PbBr2, isolated sheet, two monolayers in the same orientation, bromine above lead by rev-vdW-DF2 → unit cell dimension a 4.405 Å, nearest-neighbor distance averaged over all atoms 3.057 Å, out-of-plane distance between the outermost atoms 9.808 Å, interlayer separation d (center to center) 6.413 Å
TiHfCN (P4/mmm) by r²SCAN → unit cell dimension a 3.175 Å, unit-cell parameter c 4.393 Å, crystal density 9.461 g/cm³, nearest-neighbor distance averaged over all atoms 2.197 Å, average nearest-neighbor distance around Ti (CN = 6) 2.229 Å
Cd3ZnS2Se2 (Pm) by GGA-PBE → unit cell dimension a 7.281 Å, b 4.202 Å, unit-cell parameter c 7.307 Å, crystal density 4.926 g/cm³, nearest-neighbor distance averaged over all atoms 2.497 Å, cell angle beta (conventional cell) 109.6 deg
C, isolated sheet by rVV10 → unit cell dimension a 2.471 Å, nearest-neighbor distance averaged over all atoms 1.427 Å, out-of-plane distance between the outermost atoms 0.000 Å
HfSTe, sheet, two layers, parallel, Te over S by PBE+D3(BJ) → unit cell dimension a 3.750 Å, nearest-neighbor distance averaged over all atoms 2.653 Å, out-of-plane distance between the outermost atoms 10.11 Å, interlayer separation d (center to center) 6.875 Å
CdMgZn2Se4 (P-42m) by GGA-PBE → unit cell dimension a 5.891 Å, unit-cell parameter c 5.968 Å, crystal density 4.678 g/cm³, nearest-neighbor distance averaged over all atoms 2.533 Å, average nearest-neighbor distance around Se (CN = 4) 2.564 Å
Bi2Te2S, isolated sheet, bilayer, 180° twist, Te on top of S by r²SCAN+D3(BJ) → unit cell dimension a 4.245 Å, nearest-neighbor distance averaged over all atoms 3.015 Å, out-of-plane distance between the outermost atoms 17.30 Å, interlayer separation d (center to center) 10.26 Å
C15 CaIr2 (Fd-3m) by GGA-PBEsol → unit cell dimension a 7.491 Å, crystal density 13.42 g/cm³, nearest-neighbor distance averaged over all atoms 2.801 Å, average nearest-neighbor distance around Ca (CN = 16) 3.140 Å; vs expt.: a = 7.545 Å (C15)